| formula | space group | system | method | result | experiment |
|---|---|---|---|---|---|
| CdVO3 | Pnma, no. 62 | - | Meep, on r²SCAN with the gap of HSE06 | wire-grid extinction ratio at 365 nm 3.1 dB; wire-grid transmittance at 365 nm 87 % | - |
| Zn2GeSiP4 | I-4, no. 82 | temperature: 500 | r²SCAN | lattice thermal conductivity along c at 500 K by the Boltzmann equation in r2SCAN 16.36 W/(m K) | - |
| sulvanite Cu3NbSe4 | - | temperature: 600, bands: hse06, carriers: holes, doping: 19 | perturbation theory (r²SCAN) | electronic permittivity, as AMSET was given it 7.2 | - |
| orthorhombic LaInO3 | Pnma, no. 62 | - | HSE | calculated band gap 4.31 eV | - |
| Sc4Sb3S | Cmmm, no. 65 | - | r²SCAN+rVV10 | shear modulus 48 GPa; Young's modulus 120 GPa | - |
| CaCd3Se4 | P-43m | - | r²SCAN+rVV10 | lattice thermal conductivity along a at 300 K by the Boltzmann equation in r2SCAN 2.23 W/(m K); lattice thermal conductivity along b at 300 K by the Boltzmann equation in r2SCAN 2.23 W/(m K); lattice thermal conductivity along c at 300 K by the Boltzmann equation in r2SCAN 2.23 W/(m K); free path beyond which half of the heat is carried at 300 K by the Boltzmann equation in r2SCAN 26.7 nm; mean lattice thermal conductivity with one isotope of each element at 300 K by the Boltzmann equation in r2SCAN 2.24 W/(m K); share of the heat-carrying phonons' scattering that is by four-phonon collisions at 300 K by the Boltzmann equation in r2SCAN 27.0 % | - |
| AuPb4 | Ccce, no. 68 | - | Meep, on r²SCAN | wire grid's extinction ratio at 193 nm 4.6 dB; wire grid's transmittance at 193 nm 25 % | - |
| MnAl3 | I4/mmm, no. 139 | - | revTPSS | volume 13.8 Å³ per atom | - |
| L1₂-ordered Pt3Ag | - | - | r²SCAN | bulk modulus 222 GPa | - |
| pyrochlore Tb2Sn2O7 | - | - | r²SCAN, of the electrons alone, at long wavelengths | birefringence 0.000; refractive index 2.013 | - |
| GdPt3 | Pm-3m | - | Meep, on r²SCAN | wire-grid extinction ratio at 365 nm 30.5 dB; wire-grid transmittance at 365 nm 67 % | - |
| Mg3Hg2Se5 | I-4m2, no. 119 | - | r²SCAN | electronic permittivity 6.31 | - |
| cubic pyrochlore Ca2Ta2O7 | - | temperature: 300 | Boltzmann equation in PET-MAD, on a structure that the potential relaxed and DFT didn't | share of the lattice thermal conductivity that is tunnelling between modes at 300 K by the Boltzmann equation in a learned potential 18.97 %; share of the heat-carrying phonons' scattering that is by four-phonon collisions at 300 K by the Boltzmann equation in a learned potential 20.0 %; free path beyond which half of the heat is carried at 300 K by the Boltzmann equation in a learned potential 9.5 nm; lattice thermal conductivity along a at 300 K by the Boltzmann equation in a learned potential 3.34 W/(m K); lattice thermal conductivity along b at 300 K by the Boltzmann equation in a learned potential 3.34 W/(m K); lattice thermal conductivity along c at 300 K by the Boltzmann equation in a learned potential 3.34 W/(m K) | - |
| wurtzite CdSe | P63mc | - | r²SCAN | density 5.51 g/cm³; energy above competing phases -416 meV/atom; cohesive energy 2.56 eV/atom | density 5.74 g/cm³ (300 K), cohesive energy 2.46 eV per atom (Born-Haber cycle) |
| orthorhombic LaGaO3 | Pnma, no. 62 | - | r²SCAN | lattice thermal conductivity along a at 300 K by the Boltzmann equation in r2SCAN 4.97 W/(m K); lattice thermal conductivity along b at 300 K by the Boltzmann equation in r2SCAN 3.94 W/(m K); lattice thermal conductivity along c at 300 K by the Boltzmann equation in r2SCAN 5.42 W/(m K); free path beyond which half of the heat is carried at 300 K by the Boltzmann equation in r2SCAN 27.5 nm; mean lattice thermal conductivity with one isotope of each element at 300 K by the Boltzmann equation in r2SCAN 4.79 W/(m K); share of the heat-carrying phonons' scattering that is by four-phonon collisions at 300 K by the Boltzmann equation in r2SCAN 8.3 % | - |
| Mg6ZnMnO8 | P4/mmm | - | Boltzmann equation in r²SCAN+U | mean width of the phonons, as a share of their frequency, at 300 K by the Boltzmann equation in r2SCAN+U 1.44 % | - |